With PBE0-D4//rev-vdW-DF2, we obtain for the sublimation Cu2(C10H22N3)2(s) → Cu2(C10H22N3)2(g) (C10H22N3 has SMILES CC(C)N=C([N-]C(C)C)NC(C)C) (molecular solid, C2/c, 2 f.u. per primitive cell) (remark: the same calculation in rev-vdW-DF2 missed its lab check on differences between like compounds) a static sublimation energy (no vibrations) of 123.7 kJ/mol, a sublimation enthalpy at 298 K (estimated as the static energy minus 2RT) of 118.7 kJ/mol and a D4 dispersion part of the static sublimation energy of 152.9 kJ/mol.
Calculations on solid Ga(C17H32N3)(Me)2 (C17H32N3 has SMILES CCN(CC)C(=NC1CCCCC1)[N-]C1CCCCC1) (molecular solid in C2/c, primitive cell of 2 formula units, assumed to pack like the corresponding aluminum compound) with PBE0-D4//rev-vdW-DF2 (remark: the same calculation in rev-vdW-DF2 missed its lab check on differences between like compounds) yield a static sublimation energy (no vibrations) of 118.4 kJ/mol, a sublimation enthalpy at 298 K (estimated as the static energy minus 2RT) of 113.5 kJ/mol and a D4 dispersion part of the static sublimation energy of 132.7 kJ/mol.
With r2SCAN-D4//rev-vdW-DF2, we obtain for solid Mo(C5H4tBu)2Br2 (molecular crystal, space group P21212, 2 formula units per primitive cell) (remark: the same calculation in rev-vdW-DF2 missed its lab check on differences between like compounds) a static sublimation energy (no vibrations) of 139.0 kJ/mol, a sublimation enthalpy at 298 K of 134.4 kJ/mol and a D4 dispersion part of the static sublimation energy of 76.4 kJ/mol.
Calculations on solid W(C5Me5)(CF3)(CO)3 (CF3 has SMILES F[C-](F)F) (molecular crystal, space group Pna21, 4 formula units per primitive cell) with r2SCAN-D4//rev-vdW-DF2 (remark: the same calculation in rev-vdW-DF2 missed its lab check on differences between like compounds) yield a static sublimation energy (no vibrations) of 105.4 kJ/mol, a sublimation enthalpy at 298 K (estimated as the static energy minus 2RT) of 100.5 kJ/mol and a D4 dispersion part of the static sublimation energy of 58.8 kJ/mol.
With PBE0-D4//rev-vdW-DF2, we obtain for the sublimation In2(C7H10F6NO2)2(Me)4(s) → In2(C7H10F6NO2)2(Me)4(g) (C7H10F6NO2 has SMILES COCCNCC([O-])(C(F)(F)F)C(F)(F)F) (molecular crystal, space group P21/c, 2 formula units per primitive cell) (remark: the same calculation in rev-vdW-DF2 missed its lab check on differences between like compounds) a static sublimation energy (no vibrations) of 138.1 kJ/mol, a sublimation enthalpy at 298 K of 131.4 kJ/mol and a D4 dispersion part of the static sublimation energy of 140.7 kJ/mol.
Calculations on solid Bi(C7H14NS2)3 (C7H14NS2 has SMILES CCCCN(CC)C(=S)[S-]) (molecular solid, P-1, 2 f.u. per primitive cell) with rev-vdW-DF2 (remark: this method missed its lab check on differences between like compounds; this functional's sublimation energies depend on the pseudopotentials) yield a static sublimation energy (no vibrations) of 260.7 kJ/mol, a sublimation enthalpy at 298 K (estimated as the static energy minus 2RT) of 255.7 kJ/mol, an energy to separate the crystal into unrelaxed molecules of 282.6 kJ/mol and an energy change of a free molecule on relaxing from its shape in the crystal of -21.9 kJ/mol.
With PBE0-D4//rev-vdW-DF2, we obtain for the sublimation Ga2(tBu)4(CH5N2)2(s) → Ga2(tBu)4(CH5N2)2(g) (CH5N2 has SMILES CN[NH-]) (molecular solid, P21/c, 4 f.u. per primitive cell) (remark: the same calculation in rev-vdW-DF2 missed its lab check on differences between like compounds) a static sublimation energy (no vibrations) of 118.0 kJ/mol, a sublimation enthalpy at 298 K (estimated as the static energy minus 2RT) of 113.0 kJ/mol and a D4 dispersion part of the static sublimation energy of 133.4 kJ/mol.
With PBE0-D4//rev-vdW-DF2, we obtain for solid In(Me)3 (molecular crystal, space group R3) (remark: the same calculation in rev-vdW-DF2 missed its lab check on differences between like compounds) a static sublimation energy (no vibrations) of 68.5 kJ/mol, a sublimation enthalpy at 298 K of 60.6 kJ/mol and a D4 dispersion part of the static sublimation energy of 46.3 kJ/mol.